crystal, space group, case, functional, remark, result
TiO2, I41/amd, "Zr migration by the vacancy mechanism, anatase, on Ti's site, paired with a vacancy of Ti, charge -4", r2SCAN meta-GGA, The r2SCAN search in 96 sites also met a path whose top is at only about 2.0 eV, Em (3D) 2.53 eV; highest saddle-point energy for solute jumps 2.53 eV
NbAg3S4, "P-43m, no. 215", Sr_Ag, HSE06 hybrid DFT, further charges may be stable, (0/+) level relative to the valence band maximum 2.12 eV; (0/+) level's depth below the conduction band minimum 0.44 eV
CdZn4Te4Se, Imm2, F on Se's site, r²SCAN+rVV10 with HSE06 band edges, -, emission bandwidth at 300 K for electron capture by a center of charge 0 0.45 eV
AgBi2Se3Cl, P21/m, "interstitial H, in the growth that favours it most", r²SCAN+rVV10 with HSE06 band edges, -, formation energy ΔEf with the Fermi level at the center of the bandgap 1.33 eV
LaSc0.75Ti0.25O3, "Pnma, no. 62", randomly mixed alloy, r²SCAN+U, -, average magnitude of the local Ti spin moment (atomic spheres) 0.66 μB
SrCaLaBiO6, Pc, "(010) surface, ending in O over O and LaO", r2SCAN meta-GGA, -, surface energy 1.15 J/m²
MgSi2B12(100) surface, "Pnma, no. 62", Mg termination above 2 Si, r2SCAN meta-GGA, -, outward displacement of the outermost Mg atoms relative to the slab centre 0.73 Å
zinc telluride, "P63mc, no. 186", "Al_Zn, growth environment in which the defect forms most readily, lattice site 2b (1/3, 2/3, 0.75)", r²SCAN+rVV10 with HSE06 band edges, -, formation energy ΔEf with the Fermi level at the center of the bandgap 0.33 eV
CuY3SiS7(10-10) surface, "P63, no. 173", S termination above S and Y, r2SCAN meta-GGA, -, outward displacement of the outermost S atoms relative to the slab centre -0.01 Å
Sc2BaSi3O10, "P21/m, no. 11", La_Ba, r²SCAN with HSE06 band edges, -, (0/+) level relative to the valence band maximum 5.54 eV; (0/+) level's depth below the conduction band minimum 1.30 eV; (-/0) level relative to the valence band maximum 5.96 eV; (-/0) level's depth below the conduction band minimum 0.88 eV
NiAs-type nickel bismuthide(20-21) surface, -, half a layer of Ni termination above Bi, r2SCAN meta-GGA, -, outward displacement of the outermost Ni atoms relative to the slab centre -2.60 Å
LaNiSb, F-43m, "(100) surface, ending in Ni over LaSb, from the bulk band edges", HSE06 hybrid DFT, -, ionization energy 3.94 eV